1. BeP2 (C2/c), chlorine substituting for beryllium (site 2 of 2), 1/8 substitution: HSE06 (remark: doubtful: it includes the strain energy of another functional's geometry) substitutional energy 3.77 eV
2. Nb2AsP (C2), titanium substituting for niobium (site 3 of 5), 1/16 substitution: TM (remark: doubtful: it includes the strain energy of another functional's geometry) substitutional energy 0.06 eV
3. In4GaAl2P7 (Imm2), Se substituting for P (site 3 of 7), 1 in 14: r2SCAN substitutional energy 0.62 eV
4. rhombohedral Sb, substitutional platinum dopant, 1/32 substitution: r2SCAN+SOC (remark: doubtful: it includes the strain energy of another functional's geometry) substitutional energy 0.23 eV
5. InAgSeTe (R3m), sulfur substituting for tellurium, 1/7 substitution: MACE-MPA-0 (machine-learned potential) substitutional energy -0.28 eV
6. Ti4InBiN2 (P-6m2), B substituting for N, 1 in 8: SevenNet-0 (machine-learned potential) substitutional energy 2.12 eV
7. Zn4Hg2S3Se3 (P1), magnesium substituting for zinc (site 2 of 4), 1/8 substitution: PET-OMAD-S+D3(BJ) (machine-learned potential) substitutional energy -1.23 eV
8. Ga2SSeTe (Cm), phosphorus substituting for sulfur, 1/6 substitution: r2SCAN+SOC substitutional energy 1.44 eV
9. V2Mo2S5Te3 (P3m1), iodine substituting for tellurium (site 1 of 3), 1/9 substitution: PET-OMat-S (machine-learned potential) (remark: doubtful: it includes the strain energy of another functional's geometry) substitutional energy 0.70 eV
10. HfCu2P2 (P-3m1), tantalum substituting for hafnium, 1/6 substitution: PET-OMat-S (machine-learned potential) substitutional energy 1.82 eV
11. NaCl-type RuH, titanium substituting for ruthenium, 1/16 substitution: SG4 substitutional energy -2.32 eV
12. In4SnSe8 (R3m), P substituting for Se (next to 3 In), 1 in 16: r2SCAN substitutional energy 2.47 eV
13. 2H-NiBaO3 (P6_3/mmc), niobium substituting for nickel, 1/6 substitution: PBEsol substitutional energy -5.51 eV
14. AlCoMoTi (F-43m), iron substituting for molybdenum, 1/8 substitution: PBEsol substitutional energy -0.86 eV
15. Al2Fe3Si3 (P-1), zirconium substituting for aluminum (13-fold site), 1/8 substitution: MACE-MPA-0 (machine-learned potential) substitutional energy 0.97 eV
16. HfS3 (P21/m), Au substituting for S (site 1 of 3), 1 in 24: HSE06+D3(BJ) (remark: doubtful: it includes the strain energy of another functional's geometry) substitutional energy 1.87 eV
17. Hf3Si2 (P4/mbm), bismuth substituting for silicon, 1/12 substitution: optB86b-vdW (remark: doubtful: it includes the strain energy of another functional's geometry) substitutional energy 2.52 eV
18. SnGe2 (Pmm2), bismuth substituting for tin (site 2 of 4), 1/8 substitution: HSE06 (remark: doubtful: it includes the strain energy of another functional's geometry) substitutional energy 0.88 eV
19. Co7Ti4Ge6 (Im-3m), gallium substituting for germanium, 1/12 substitution: PBEsol substitutional energy 0.24 eV
20. 211 MAX phase AlTa2C, antimony substituting for tantalum, 1/16 substitution: PBEsol substitutional energy 4.98 eV
21. Ba2IrAgN (P4/mmm), B substituting for N, 1 in 6: MACE-MPA-0 (machine-learned potential) substitutional energy 1.02 eV
22. CoRh5La8 (I-4), palladium substituting for rhodium (site 1 of 2), 1/10 substitution: PBEsol substitutional energy -0.24 eV
23. Ti6O7 (C2/m), N substituting for O (site 3 of 4), 1 in 14: MACE-MPA-0 (machine-learned potential) substitutional energy 2.62 eV
24. Al3Ga4P7 (Imm2), tin substituting for gallium (site 1 of 2), 1/8 substitution: PBEsol+D3(BJ) (remark: doubtful: it includes the strain energy of another functional's geometry) substitutional energy 1.48 eV
25. AlIn4Mg3Ba2 (P-4m2), lead substituting for indium (site 3 of 3), 1/16 substitution: r2SCAN+rVV10+SOC (remark: doubtful: it includes the strain energy of another functional's geometry) substitutional energy -0.25 eV
26. Zn2CaTeO6 (R3), fluorine substituting for oxygen (site 1 of 2), 1/24 substitution: r2SCAN substitutional energy -0.40 eV
27. Ge7C (Pmm2), Al substituting for Ge (site 1 of 5), 1 in 56: PBEsol substitutional energy 0.23 eV
28. AlPtNb6 (Pm-3), silicon substituting for aluminum, 1/4 substitution: HSE06 substitutional energy -0.74 eV
29. MgGeSn2O6 (R3), Bi substituting for Sn (site 1 of 2), 1 in 8: LDA (remark: doubtful: it includes the strain energy of another functional's geometry) substitutional energy 2.23 eV
30. SnAg2MgSe4 (I-42m), manganese substituting for silver, 1/10 substitution: r2SCAN substitutional energy -0.70 eV
31. Sn2La6NO (Fm-3m), bismuth substituting for tin, 1/8 substitution: PET-OMat-S (machine-learned potential) substitutional energy 0.09 eV
32. Ti3VC3 (Cmcm), Ta substituting for Ti (site 2 of 2), 1 in 12: BEEF-vdW (remark: doubtful: it includes the strain energy of another functional's geometry) substitutional energy 0.03 eV